Computed values

| Compound | Space group | System | Theory | Result |
|---|---|---|---|---|
| orthorhombic ZrPtSi₂ | Pmc2₁, #26 | uniaxial strain ε = -2% along [010] | GGA-PBEsol | longest Si–X distance (X = first-shell neighbor) 3.087 Å; average transverse strain 0.979 % |
| orthorhombic TbNi₄Si | Cmmm, #65 | biaxially strained by -1% in the (001) plane | GGA-PBE | longest Si–X distance (X = first-shell neighbor) 2.382 Å; perpendicular strain ε⊥ along the (001) normal 0.733 % |
| orthorhombic PtPdSi₂ | Pmn2₁, #31 | - | GGA-PBE | longest Si–X distance (X = first-shell neighbor) 2.858 Å |
| monoclinic Ti₄GeSi₇ | C2, #5 | uniaxial strain ε = +1% along [001] | r²SCAN | longest Si–X distance (X = first-shell neighbor) 3.259 Å; average transverse strain -0.128 % |
| orthorhombic SiSn | Imm2, #44 | - | GGA-PBE | longest Si–X distance (X = first-shell neighbor) 2.632 Å |
| orthorhombic Si₂CGe | Pmn2₁, #31 | - | GGA-PBEsol | longest Si–X distance (X = first-shell neighbor) 1.981 Å |
| orthorhombic WTi₃Si₄ | Pmm2, #25 | biaxially strained by -0.5% in the (010) plane | GGA-PBEsol | longest Si–X distance (X = first-shell neighbor) 2.957 Å; perpendicular strain ε⊥ along the (010) normal 0.346 % |
| orthorhombic Ni₂GeSi | Pmc2₁, #26 | biaxially strained by -1% in the (010) plane | GGA-PBE | longest Si–X distance (X = first-shell neighbor) 2.748 Å; perpendicular strain ε⊥ along the (010) normal 0.985 % |
| monoclinic PtNi₇Si₈ | Cm, #8 | at 2.5 GPa | GGA-PBE | longest Si–X distance (X = first-shell neighbor) 2.792 Å; change in cell volume -1.431 % |
| orthorhombic PtPdGeSi | Pmn2₁, #31 | - | GGA-PBE | longest Si–X distance (X = first-shell neighbor) 2.590 Å |
| monoclinic W₂MoGe₃Si₃ | Cm, #8 | biaxially strained by -0.75% in the (001) plane | GGA-PBE | longest Si–X distance (X = first-shell neighbor) 2.729 Å; perpendicular strain ε⊥ along the (001) normal 0.291 % |
| monoclinic SiGe | Cm, #8 | biaxially strained by +0.8% in the (001) plane | GGA-PBE | longest Si–X distance (X = first-shell neighbor) 2.468 Å; perpendicular strain ε⊥ along the (001) normal -0.289 % |
| Sc3Co2Si3 | Cmcm | at 5 GPa | GGA-PBEsol | longest Si–X distance (X = first-shell neighbor) 2.970 Å; change in cell volume -3.337 % |
| orthorhombic Si₈CGe₇ | Amm2, #38 | uniaxial strain ε = +2% along [100] | r²SCAN | longest Si–X distance (X = first-shell neighbor) 2.420 Å; average transverse strain -0.395 % |
| CoPdSi2 | P21 | -1.5% uniaxial strain along [010] | GGA-PBEsol | longest Si–X distance (X = first-shell neighbor) 3.003 Å; average transverse strain 0.587 % |
| monoclinic Li₂CdSiO₄ | C2/m, #12 | biaxially strained by +1.2% in the (001) plane | GGA-PBEsol | longest Si–X distance (X = first-shell neighbor) 1.901 Å; perpendicular strain ε⊥ along the (001) normal -0.632 % |